Calculated properties

PBEsol (partly with r²SCAN force constants) + T-matrix and Boltzmann transport gives an O_{C} center in 4H-carborundum (4H polytype, hexagonal (h) C site, charge +2, no free-carrier scattering, 1e20 defects/cm³) (remark: the same calculation in r2SCAN missed its lab check on dopants that give free carriers) an average inverse relaxation time for phonon-defect scattering at 2 THz (mass term only) of 0.0016 ns⁻¹, an average inverse relaxation time for phonon-defect scattering at 3 THz (mass term only) of 0.0085 ns⁻¹, an average inverse relaxation time for phonon-defect scattering at 4 THz (mass term only) of 0.028 ns⁻¹, an average inverse relaxation time for phonon-defect scattering at 6 THz (mass term only) of 0.16 ns⁻¹, an average inverse relaxation time for phonon-defect scattering at 8 THz (mass term only) of 0.93 ns⁻¹ and an average inverse relaxation time for phonon-defect scattering at 12 THz (mass term only) of 0.74 ns⁻¹.